At the HSE06 level, Ti4CuAgAl6 (No. 12) shows an average DOS within approximately ±0.4 eV of the Fermi level of 0.338 states/eV per atom.
At the rigid-ion Morse (force field) level, tin dioxide (SnO2) (No. 61) (+0.5% biaxial strain in the (001) plane) shows a strain-induced change in total energy of 0.585 meV/atom and an average in-plane normal stress (+ tensile, − compressive) of 1.641 GPa.